Computed values

InN (indium mononitride) (Pm-3n) / G₀W₀@r2SCAN / theoretical G₀W₀ quasiparticle band gap 0.70 eV [measured: InN (P63mc): band gap = 0.7 eV (approximate)]
TaHf3Mg5La7O24 (110) (P1) / DFT-r2SCAN / γ_surf 1.40 J m⁻²
Cu3TaPo3Se (R3m) / DFT-r2SCAN / net spin moment 0.00 μB per atom
Bi2K6O (C2/m) / r2SCAN+rVV10 / rigidity modulus 8 GPa / modulus of elasticity in tension 21 GPa